Compound  System  Method  Remark  Shortest adsorbate-to-substrate C–Ir bond distance [Å]  Longest C-C bond length in the adsorbate [Å]
CCHCHCHCHC adsorbed on Ir(111) with an N precoverage of 3.9 nm⁻²  simulation cell of 1.03 nm² in the surface plane  rev-vdW-DF2  the layer rearranges into a higher form than its reference, and a lower one may exist  2.00  1.49